Within PET-OMat-S (machine-learned potential), the (110) surface of HfNiSi (F-43m) (8.1 Å film) is found to have a surface formation energy of 2.2 J/m2.
The (100) surface of Nb4CN2 (I-4m2) (8.8 Å film) was studied in DFT (PBEsol), where its surface formation energy equals 1.9 J/m2.
Within rSCAN, the (11-20) surface of SrMg₂N₂ (P-3m1) (t_film = 3.6 Å) (remark: doubtful: it includes the strain energy of another functional's geometry) is found to have a surface formation energy of 1.3 J/m2.
Within DFT (PBE), the (11-20) surface of Si₂CGe (R3m) (t_film = 3.4 Å) is found to have a surface formation energy of 0.4 J/m2.
The (10-10) surface of Ti₂CN (R-3m) (t_film = 5.2 Å) was studied in r2SCAN+rVV10 (remark: doubtful: it includes the strain energy of another functional's geometry), where its surface formation energy equals 4.0 J/m2.
Within RPBE, the (010) surface of PtPdGeSi (P2₁/m) (t_film = 5.4 Å) (remark: doubtful: it includes the strain energy of another functional's geometry) is found to have a surface formation energy of 1.1 J/m2.
Within r2SCAN meta-GGA, the (111) surface of LuIn₃ (Pm-3m) (t_film = 10.4 Å) (remark: doubtful: it includes the strain energy of another functional's geometry) is found to have a surface formation energy of 0.7 J/m2.
The (001) surface of rock-salt NbC (t_film = 8.9 Å) was studied in DFT-LDA, where its surface formation energy equals 1.8 J/m2. Measurements on NbC (Fm-3m) find a mean surface energy of 2.35 J/m².
The (110) surface of Nb₂Cr₂CN (P4mm) (t_film = 6.4 Å) was studied in DFT (PBEsol), where its surface formation energy equals 2.2 J/m2.
Within DFT (PBE), the (010) surface of InBr (Cmcm) (t_film = 18.1 Å) is found to have a surface formation energy of 0.0 J/m2.
The (001) surface of beta-tin Si (I41/amd) (4.6 Å film) was studied in r2SCAN meta-GGA (remark: doubtful: it includes the strain energy of another functional's geometry), where its surface formation energy equals 0.9 J/m2. Measurements on Si (Fd-3m) find a surface energy of 1.24 J/m² (single crystal, solid-vapour).
Within r2SCAN meta-GGA, the (11-20) surface of NiFe (R-3m) (t_film = 5.0 Å) (remark: doubtful: it includes the strain energy of another functional's geometry) is found to have a surface formation energy of 2.3 J/m2.
The (111) surface of Ni (Fm-3m) (10.0 Å film) was studied in EAM (force field), where its surface formation energy equals 1.6 J/m2. As measured, Ni (Fm-3m) has a mean surface energy of 1.81 J/m² (at the melting point).
Within DFT (PBEsol), the (001) surface of PdNiSi₂ (P2₁) (t_film = 4.6 Å) is found to have a surface formation energy of 0.9 J/m2.
The (0001) surface of beta-Si3N4 (P63/m) (7.3 Å film) was studied in DFT (PBEsol), where its surface formation energy equals 2.9 J/m2. Measurements on Si3N4 (phase not stated) find a mean surface energy of 1.8 J/m² (clean powder surface).
Within PET-MAD-S 1.6 (machine-learned potential), the (010) surface of TaNbCN (Cm) (t_film = 6.0 Å) is found to have a surface formation energy of 3.3 J/m2.
Within r2SCAN meta-GGA, the (10-10) surface of CsTaTe₃ (P6₃/mmc) (t_film = 20.7 Å) (remark: doubtful: it includes the strain energy of another functional's geometry) is found to have a surface formation energy of 0.1 J/m2.
Within PET-OMat-S (machine-learned potential), the (10-10) surface of NbMn (R-3m) (t_film = 5.2 Å) is found to have a surface formation energy of 1.4 J/m2.
Within rSCAN, the (010) surface of orthorhombic InS (Pnnm) (5.3 Å film) is found to have a surface formation energy of 0.8 J/m2.
The (11-20) surface of TaVC (P3m1) (t_film = 4.5 Å) was studied in DFT (PBEsol), where its surface formation energy equals 3.6 J/m2.
Within DFT-LDA, the (101) surface of CuO (P4₂/mmc) (t_film = 7.7 Å) (remark: doubtful: it includes the strain energy of another functional's geometry) is found to have a surface formation energy of 1.0 J/m2.
The (101) surface of CuAl2-type Ta₂Ni (I4/mcm) (t_film = 7.7 Å) was studied in MACE-MPA-0 (machine-learned potential), where its surface formation energy equals 2.5 J/m2.
Within DFT (PBEsol), the (11-20) surface of PtSeTe (P3m1) (t_film = 5.9 Å) (remark: doubtful: it includes the strain energy of another functional's geometry) is found to have a surface formation energy of 0.8 J/m2.
The (110) surface of Pt₂AgZn (P4/mmm) (t_film = 8.1 Å) was studied in PET-MAD-S 1.6 (machine-learned potential), where its surface formation energy equals 1.6 J/m2.